Pb₂AlGaMn₂ (space group P4mm, no. 99), on the lattice of Mn2GaAlSn2 | r2SCAN meta-GGA | mean distance to the nearest neighbour 2.648 Å | mean distance from the Pb site to its 9 nearest neighbours 2.936 Å
PbSiSb₂ (space group R3m, no. 160) | PBE+D3(BJ) | energy of formation 0.30 eV per atom
Al₃Ga₂SbAs₄ (space group I-4m2, no. 119) | GFN1-xTB (tight binding) | volume 23.4 Å³ per atom
LiCa3MgB3N6 (space group R-3m), +2.4% biaxial strain in the (0001) plane | r2SCAN+D3(BJ)-ATM | mean electronic relative permittivity 4.119 | long-wavelength refractive index (mean over directions) 2.029 | birefringence (extraordinary less ordinary index) -0.033
matlockite-type BaFCl | GLLB-SC | computed band gap 9.51 eV
Ba₆SiGeO₁₀ (space group I-42m, no. 121), -1% biaxial strain in the (110) plane | r2SCAN meta-GGA | volume 16.8 Å³ per atom
AuLiO (space group I4/mmm, no. 139) | MACE-MPA-0+D3(BJ) (machine-learned potential) | shear modulus (Hill average) 30.96 GPa | Young's modulus (Hill average) 82.20 GPa | elastic constant C11 145.1 GPa | elastic constant C12 79.45 GPa | elastic constant C13 43.71 GPa | elastic constant C33 110.3 GPa
cubic STO (space group Pm-3m, no. 221) | GGA-PBE | lowest optical phonon at the zone centre (negative if imaginary) -135.1 cm⁻¹
TiSi₃O₈ (space group R3m, no. 160), -3% uniaxial strain along [1-100] | PET-OMat-S (machine-learned potential) | volume 17.8 Å³ per atom
CdPbSSe (space group P6₃mc, no. 186), -1.5% uniaxial strain along [0001] | GGA-PBE | computed band gap 1.11 eV
NiMnCo₂Fe₂ (space group P4/mmm, no. 123) | GGA-PBE | energy of formation -0.02 eV per atom
AlPO₄ (aluminium phosphate) (space group I-4, no. 82) | GGA-PBE | lowest optical phonon at the zone centre (negative if imaginary) 109.8 cm⁻¹
CoPtFeMn (space group P4mm, no. 99), -4.5% uniaxial strain along [001] | GGA-PBEsol | density of states within about 0.2 eV of the Fermi level 0.739 states/eV per atom | spin polarisation near the Fermi level -53.79 % | largest spin moment on one atom 3.413 μB
CuF₂ (cupric fluoride) (space group Pbca, no. 61), +0.5% uniaxial strain along [100] | rVV10 | computed smallest direct gap 0.946 eV
SnSrS₃ (space group R3m, no. 160) | GGA-PBE | energy of formation -0.74 eV per atom
Al₄Ba (space group I4/mmm, no. 139), +3% biaxial strain in the (001) plane | PBE+D3 | lowest optical phonon at the zone centre (negative if imaginary) 63.42 cm⁻¹
LaH2Cl (space group P6/mmm) | PET-OMAD-S (machine-learned potential) | energy of formation -1.04 eV per atom
AlGaSc₂O₆ (space group R3, no. 146) | GGA-PBE | lattice constant a 5.147 Å | lattice constant c 13.89 Å | density 4.417 g/cm³ | mean distance to the nearest neighbour 1.963 Å
ZnNaCO₃F (space group P-6m2, no. 187), at 2 GPa | MACE-MPA-0+D3(BJ) (machine-learned potential) | volume 11.4 Å³ per atom
purple plague (AuAl₂) (space group Fm-3m, no. 225) | r2SCAN meta-GGA (remark: without LO-TO splitting) | top optical phonon 264 cm⁻¹
Na₃InSe₂ (space group Pmmm, no. 47) | DFT-LDA | lattice constant a 4.038 Å | lattice constant b 5.343 Å | lattice constant c 8.203 Å | density 3.206 g/cm³ | mean distance to the nearest neighbour 2.726 Å
AgCrS₂ (silver chromium disulfide) (space group R3m, no. 160), +1% uniaxial strain along [0001] | PBE+U | net moment 0.75 μB per atom
HgClI (space group P-4m2, no. 115), +1.5% shear strain between [100] and [001] | LAK | computed band gap 1.10 eV
TiSc₂BaO₆ (space group R32, no. 155), at 10 GPa | GGA-PBE | lattice constant a 5.547 Å | lattice constant c 14.04 Å | density 4.940 g/cm³ | mean distance to the nearest neighbour 1.970 Å | shortest distance from Ti to its first shell of neighbours 1.834 Å | longest distance from Ti to its first shell of neighbours 1.834 Å